Calculated properties

[MACE-MPA-0 (machine-learned potential)] AlB3As4 [P-43m]: average volume per atom = 16.0 A^3/atom
[HSE06@PBE] CsSbF6 [R-3, rhombohedral], (11-20) face, 12.2-Å-thick slab: EA = 3.91 eV